DFT results

Rb3ScV2O8 (space group P-3m1)
functional: DFT-r2SCAN
net spin moment: 0.0 Bohr magnetons per atom

CoW₂Si (space group F-43m, No. 216)
functional: DFT-PBE
net spin moment: 0.2 Bohr magnetons per atom

EuSrTi2O6 (space group I-42m), +2% biaxial strain in the (100) plane
functional: DFT-PBEsol
net spin moment: 0.7 Bohr magnetons per atom

MnHfBa₂O₆ (space group P4/mmm, No. 123)
functional: DFT-PBE
remark: not the ground state
net spin moment: 0.3 Bohr magnetons per atom

SnFe₃Mn₃Ge (space group P-6m2, No. 187), at a pressure of 10 GPa
functional: DFT-PBE
net spin moment: 1.3 Bohr magnetons per atom

NiNbO4 (space group Immm), on the lattice of FeNbO4
functional: DFT-HSE06
net spin moment: 0.0 Bohr magnetons per atom

PtCo₃Fe₄ (space group Cmmm, No. 65)
functional: DFT-r2SCAN
net spin moment: 2.3 Bohr magnetons per atom

MnCr₂Li₃O₆ (space group P-1, No. 2)
functional: DFT-r2SCAN
net spin moment: 0.0 Bohr magnetons per atom

sodium ferrate (Na₂FeO₄) (space group Cmcm, No. 63), (001)-plane biaxial strain: -2.4%
functional: DFT-HSE06
net spin moment: 0.3 Bohr magnetons per atom

AlCo₂Y₂As (space group P4mm, No. 99)
functional: DFT-PBEsol
net spin moment: 0.1 Bohr magnetons per atom

FeNa₄B₂O₆ (space group Pnnm, No. 58)
functional: PBE+U
net spin moment: 0.3 Bohr magnetons per atom

manganese telluride (MnTe) (space group P6₃/mmc, No. 194), (0001)-plane biaxial strain: -1.2%
functional: WC
net spin moment: 0.9 Bohr magnetons per atom

Ni₄FeLa (space group P-6m2, No. 187), (11-20)-plane biaxial strain: +2.4%
functional: DFT-r2SCAN
net spin moment: 0.7 Bohr magnetons per atom

AgGdRb₂I₆ (space group Fm-3m, No. 225)
functional: PBE+U
net spin moment: 0.7 Bohr magnetons per atom

CrPbSi (space group C2, No. 5)
functional: DFT-PBEsol
net spin moment: 0.7 Bohr magnetons per atom

Ni₃PdCo₂ (space group P3m1, No. 156), (0001)-plane biaxial strain: -3%
functional: DFT (LDA)
net spin moment: 0.9 Bohr magnetons per atom

CuIn2GeO6 (space group P-6m2)
functional: DFT-PBE
net spin moment: 0.0 Bohr magnetons per atom

VLiKF₆ (space group F-43m, No. 216)
functional: PBE+U
net spin moment: 0.1 Bohr magnetons per atom

NiRhCo2 (space group P3m1)
functional: DFT-PBE
net spin moment: 1.1 Bohr magnetons per atom

VNbO4 (space group Pmma), +3% uniaxial strain along [010]
functional: DFT-PBEsol
net spin moment: 0.3 Bohr magnetons per atom

Mg4Co7As6 (space group Im-3m)
functional: DFT-PBE
net spin moment: 0.0 Bohr magnetons per atom

In₈CdFe (space group C222, No. 21), +5.4% shear deformation between [010] and [100]
functional: DFT-PBE
net spin moment: 0.2 Bohr magnetons per atom

NbVBa₂O₆ (space group P4/mmm, No. 123), -1.5% [001] uniaxial strain
functional: MS2
net spin moment: 0.2 Bohr magnetons per atom

AgCoMo₃Nb₃ (space group R3, No. 146), (0001)-plane biaxial strain: -0.75%
functional: DFT-PBE
net spin moment: 0.2 Bohr magnetons per atom